Simulation summary

1. A15 triniobium aluminide, V_{Nb}⁰ center, cell size N_atoms = 32: DFT (r2SCAN) average nearest-neighbor outward relaxation at the defect site 0.021 Å, greatest distance moved by any host atom 0.159 Å
2. AlGa2N3 (Imm2), neutral N vacancy (next to 1 Al and 3 Ga), 30-atom cell: DFT (r2SCAN) average nearest-neighbor outward relaxation at the defect site -0.056 Å, greatest distance moved by any host atom 0.145 Å
3. ZrTiO4 (Pmc21), neutral O vacancy (next to 2 Zr), 24-atom cell: DFT (PBEsol) average nearest-neighbor outward relaxation at the defect site -0.119 Å, greatest distance moved by any host atom 0.509 Å
4. tetragonal SnSi₄C₅ (I4̄, tetragonal), V_{C}⁰ center (next to 3 Si and 1 Sn), cell size N_atoms = 30: DFT (PBEsol) average nearest-neighbor outward relaxation at the defect site -0.053 Å, greatest distance moved by any host atom 0.282 Å
5. tetragonal Ba₂ZrHfO₆ (P4/mmm, tetragonal), V_{Ba}⁰ center, cell size N_atoms = 30: DFT (PBEsol) average nearest-neighbor outward relaxation at the defect site 0.093 Å, greatest distance moved by any host atom 0.121 Å
6. wurtzite boron phosphide (P6₃mc, hexagonal), V_{B}⁰ center, cell size N_atoms = 36: DFT-LDA average nearest-neighbor outward relaxation at the defect site -0.003 Å, greatest distance moved by any host atom 0.042 Å
7. rhombohedral MgZn₄O₅ (R3m, rhombohedral), V_{Zn}⁰ center (site 1 of 4), cell size N_atoms = 30: DFT (PBEsol) average nearest-neighbor outward relaxation at the defect site 0.216 Å, greatest distance moved by any host atom 0.235 Å
8. trigonal Cd₄SSe₂Te (P3m1, trigonal), V_{Cd}⁰ center (next to 3 Se and 1 Te), cell size N_atoms = 32: DFT (PBE) average nearest-neighbor outward relaxation at the defect site -0.190 Å, greatest distance moved by any host atom 0.281 Å
9. orthorhombic FeAsCl (Pmn2₁, orthorhombic), V_{Cl}⁰ center, cell size N_atoms = 24: DFT (PBEsol) average nearest-neighbor outward relaxation at the defect site 0.087 Å, greatest distance moved by any host atom 0.141 Å
10. laitakarite (Bi₄Se₃) (R3̄m, rhombohedral), V_{Bi}⁰ center (next to 6 Se), cell size N_atoms = 28: PBE+D3(BJ) average nearest-neighbor outward relaxation at the defect site 0.067 Å, greatest distance moved by any host atom 0.243 Å
11. SrAu2 (P6/mmm), neutral Sr vacancy, 36-atom cell: DFT (PBE) average nearest-neighbor outward relaxation at the defect site 0.017 Å, greatest distance moved by any host atom 0.084 Å
12. orthorhombic SnGeSi₂O₈ (Pmmm, orthorhombic), Ge_{Si}⁰ center (site 2 of 2), cell size N_atoms = 36: DFT (PBEsol) average nearest-neighbor outward relaxation at the defect site 0.072 Å, greatest distance moved by any host atom 0.093 Å
13. rhombohedral InGaPAs (R3m, rhombohedral), V_{P}⁰ center, cell size N_atoms = 28: DFT (PBE) average nearest-neighbor outward relaxation at the defect site -0.200 Å, greatest distance moved by any host atom 0.414 Å
14. tetragonal TiPtGe (I4̄m2, tetragonal), V_{Ge}⁰ center, (001) biaxial strain ε = +0.8% (indexed on the ordered crystal's axes), 24 atoms per cell: DFT (PBEsol) average nearest-neighbor outward relaxation at the defect site 0.032 Å, greatest distance moved by any host atom 0.039 Å
15. trigonal WMo₃SSe₇ (P3m1, trigonal), S_{Se}⁰ center (site 2 of 7), cell size N_atoms = 36: rev-vdW-DF2 average nearest-neighbor outward relaxation at the defect site -0.037 Å, greatest distance moved by any host atom 0.037 Å
16. trigonal MgCdSSe (P3m1, trigonal), Mg_{Cd}⁰ center, cell size N_atoms = 36: DFT (r2SCAN) average nearest-neighbor outward relaxation at the defect site -0.078 Å, greatest distance moved by any host atom 0.083 Å